DFT results

Ba1 Pt2 Si2 (C2/m)
functional: r2SCAN meta-GGA
ρλ figure of merit along the worst transport axis: 28.4 ×10⁻¹⁶ Ω m²

Cu2 Hf1 Zn3 (P6/mmm)
functional: r2SCAN meta-GGA
bandgap calculated with spin–orbit coupling (SOC): 0.00 eV

Al2 Mg1 Se4 (I-42m)
functional: r2SCAN+rVV10
electron effective mass m$_{n}$* (density of states): 0.22 mₑ
N$_{c}$ at room temperature: 2.7e+18 cm^-3
energy difference between the first and second conduction bands: 0.11 eV
effective hole mass: 1.1 mₑ
hole density-of-states effective mass: 7.0 mₑ
effective density of states for holes at room temperature: 4.6e+20 cm^-3

B9 Cs4 Se9 (P-1)
functional: r2SCAN+rVV10
ΔE$_{f}$: -0.71 eV per atom